Q: What does r2SCAN+rVV10 give for an N atom (in a molecule with no bond to the surface; bonded to 2 C; accepting an H bond from O) of intact adsorbed pyridine on TMS-functionalized α-cristobalite SiO2(101) with 2.4 O-TMS and 2.4 OH per nm² (surface coverage 0.61 nm⁻²) (remark: one of several forms of this termination)?
A: The d(N–C) is 1.33 Å, the H···acceptor distance of the hydrogen bond accepted from O is 1.64 Å and the z coordinate relative to the highest non-hydrogen atom of the slab without adsorbate is -1.2 Å.

Task: estimate the r2SCAN+rVV10 result for an N atom (bonded to 2 C and Al, and to Al of the surface) of intact adsorbed Al(NMe2)3 on amorphous Al2O3 with 7.2 OH per nm² (coverage 0.90 per nm²) (remark: one small patch, and a learned potential made the glass; the surface is metastable, as it has a lower form; at best metastable, as a reacted form is lower; a bond of the surface opens).
Answer: d(N–C) 1.49 Å, d(N–Al) 2.01 Å, d(N–Al_surf) 2.01 Å and z coordinate relative to the highest non-hydrogen atom of the slab without adsorbate 0.2 Å